When a neutral Mn-on-Y antisite defect in YMn2B2 (space group I4/mmm, #139) (calculated in a cell of 25 atoms) is calculated with optB86b-vdW, the density of states within about 0.4 eV of the Fermi energy is 0.747 states/eV per atom, the DOS spin polarization near EF is 7.96 %, the net spin magnetisation per cell is 18.57 μ_B and the max. atomic spin moment ms is 3.896 μ_B.

We ran HSEsol on Mg2Zn5O7 (space group C2/m, #12) and found that its calculated max. energy gap near EF is 3.482 eV and its calculated occupied-unoccupied gap is 3.482 eV.

When SrBiAs (space group Cmcm, #63) is calculated with MACE-MPA-0 (machine-learned potential) (remark: without LO-TO splitting), the highest Γ-point phonon frequency is 133 cm⁻¹.

We ran HSE06 on V8N(100) (space group P42/mnm, #136) (t_film = 4.3 Å) and found that its work function Φ is 4.61 eV.